Simulation summary

Formula; Space group; Case; Functional; Remark; Result
β-Si3N4; P63/m; interstitial As, charge +2, 1 unpaired electron, no free-carrier scattering, 1e20 defects/cm³; HSE06 (partly with r2SCAN force constants) + T-matrix and Boltzmann transport; "the same calculation in r2SCAN missed its lab check on dopants that give free carriers; the defect's scattering is probably a little low; leaves out scattering by the defect's spin or reorientation; this method makes the pure crystal's conductivity far too high; rough, as an atom is too loosely held to be harmonic"; "mean phonon-defect scattering rate from the force-constant change alone (2 THz) 0.39 ns⁻¹; mean phonon-defect scattering rate from the force-constant change alone (3 THz) 3.2 ns⁻¹; mean phonon-defect scattering rate from the force-constant change alone (4 THz) 6.1 ns⁻¹; mean phonon-defect scattering rate from the force-constant change alone (6 THz) 81 ns⁻¹; mean phonon-defect scattering rate from the force-constant change alone (8 THz) 140 ns⁻¹; mean phonon-defect scattering rate from the force-constant change alone (12 THz) 120 ns⁻¹"
N on O's site in amorphous In-Zn oxide (In:Zn = 1:5); -; at an O site originally bonded to Zn at 1.93 Å, Zn at 1.99 Å, Zn at 2.04 Å, Zn at 2.07 Å, Fermi level at the conduction band minimum, against ½N2 and ½O2; DD-PBE0; "a learned potential made the glass; not checked against measurements, and a related check on crystals missed; one site in one model"; "formation energy (charge +1) 5.29 eV; formation energy (charge -1) 4.17 eV"